Compound  System  Theory  In(central)–P(leaving) Wiberg index  Central In atomic charge (IAO) [e]  Partial charge on the leaving phosphorus from intrinsic atomic orbital analysis [e]
the first intermediate in the aqueous cleavage of the In-P bond of In(OH)2(H2O)-PH2 (a cluster model of InP) by H2SO4  3 further explicit waters, etchant at 1 mol/L, its parts already together, a path on which the metal first binds the new group; at this point: with the bond whole and no new group other than water on the metal  ωB97M-V/SMD//B3LYP-D4  0.53  1.50  0.23